clean Cu(111), ordered monolayer of the phosphonic acid C12H27O3P (R-PO(OH)2 → RPO3* + H2, R = dodecyl), 5.21 × 10¹⁴ molecules/cm², 2 per cell | optB88-vdW on rev-vdW-DF2 geometries (remark: not checked against measurements; noisy by about 0.05 eV) | work function of the uncoated surface 5.09 eV